| crystal | symmetry | system | method | remark | generalized coordinate change ΔQ, charge states +1/0 [amu^½ Å] | maximum atomic displacement between charge states +1 and 0 [Å] |
|---|---|---|---|---|---|---|
| monoclinic HfO2 | P2_1/c, #14 | Sn incorporated on the Hf sublattice neighboring an O vacancy defect (Sn_{Hf}–Vac_{O}), O site with 3 Hf ligands, mean bond length 2.08 Å, net spin moment 1 μB when the charge is +1 and 0 μB when it is 0 | r²SCAN | one charge is never the lowest (negative U) | 4.83 | 0.39 |